First-principles data

| formula | symmetry | method | remark | result |
|---|---|---|---|---|
| Y5AgSe8 | F-43m | r2SCAN and r2SCAN+rVV10 | signs depend on the cell's orientation | r41 (electronic contribution) -0.99 pm/V |
| trigonal KLiSO4 | - | DFT (r2SCAN) | signs depend on the cell's orientation | r33 (electronic contribution) -0.61 pm/V; r51 (electronic contribution) 0.39 pm/V; r13 (electronic contribution) 0.39 pm/V; r11 (electronic contribution) -0.35 pm/V |
| Sr2MgAs2 | Cmc21 | r2SCAN and r2SCAN+rVV10 | signs depend on the cell's orientation | r23 (electronic contribution) 0.53 pm/V; r42 (electronic contribution) 0.51 pm/V; r33 (electronic contribution) 0.33 pm/V; r13 (electronic contribution) -0.01 pm/V; r51 (electronic contribution) -0.01 pm/V |
| RuAsP | Pmn2_1, no. 31 | DFT (r2SCAN) | signs depend on the cell's orientation | r33 (electronic contribution) -0.57 pm/V; r13 (electronic contribution) -0.66 pm/V; r23 (electronic contribution) -0.16 pm/V; r51 (electronic contribution) -0.51 pm/V; r42 (electronic contribution) -0.15 pm/V |
| W3MoSe8 | P-6m2 | r2SCAN and r2SCAN+rVV10 | signs depend on the cell's orientation | r22 (electronic contribution) -0.11 pm/V |
| ordered Ba2SiTe2.5Se1.5 | P1, no. 1 | r2SCAN and r2SCAN+rVV10 | signs depend on the cell's orientation | r53 (electronic contribution) -0.52 pm/V; r22 (electronic contribution) -0.53 pm/V; r31 (electronic contribution) -0.51 pm/V; r43 (electronic contribution) -0.31 pm/V; r21 (electronic contribution) -0.28 pm/V; r61 (electronic contribution) -0.36 pm/V |
| AgInSnTe4 | I-4, no. 82 | r2SCAN and r2SCAN+rVV10 | signs depend on the cell's orientation | r41 (electronic contribution) -7.23 pm/V; r63 (electronic contribution) -7.36 pm/V; r51 (electronic contribution) 3.66 pm/V; r13 (electronic contribution) 3.72 pm/V |
| TiOF2 | C222_1, no. 20 | r2SCAN and r2SCAN+rVV10 | signs depend on the cell's orientation | r52 (electronic contribution) 0.08 pm/V; r41 (electronic contribution) 0.09 pm/V; r63 (electronic contribution) 0.11 pm/V |
| MgCdO2 | R3m | DFT (r2SCAN) | signs depend on the cell's orientation | r22 (electronic contribution) 3.83 pm/V; r51 (electronic contribution) 3.45 pm/V; r13 (electronic contribution) 3.43 pm/V; r33 (electronic contribution) 2.78 pm/V |
| CH3LiO3 | Pna21 | r2SCAN and r2SCAN+rVV10 | signs depend on the cell's orientation | r13 (electronic contribution) -0.51 pm/V; r42 (electronic contribution) -0.27 pm/V; r33 (electronic contribution) 0.69 pm/V; r51 (electronic contribution) -0.49 pm/V; r23 (electronic contribution) -0.33 pm/V |
| Be4TeO7 | F-43m, no. 216 | DFT (r2SCAN) | signs depend on the cell's orientation | r41 (electronic contribution) 0.04 pm/V |
| Sn3PS4F3 | R3, no. 146 | DFT (r2SCAN) | signs depend on the cell's orientation | r51 (electronic contribution) -2.17 pm/V; r13 (electronic contribution) -2.54 pm/V; r11 (electronic contribution) 0.20 pm/V; r22 (electronic contribution) 0.13 pm/V; r33 (electronic contribution) 1.43 pm/V; r41 (electronic contribution) 0.00 pm/V |